Simulation summary

At the PET-OMAD-S (machine-learned potential) level, NbPtS₂SeTe [P1] (remark: doubtful: it includes the strain energy of another functional's geometry) shows an E − E(P1 order, 80% unlike pairs) of 17.90 meV/atom.